Simulation summary

Q: What does HSE06 at r²SCAN's lattice give for the B–vacancy complex (B_Ga–V_Ga) in gallium nitride (GaN) (charge 0, C1 symmetry) (remark: the ground state's spin is unsure)?
A: The mean B–N distance (defect B to 3 N neighbours) is 1.632 Å.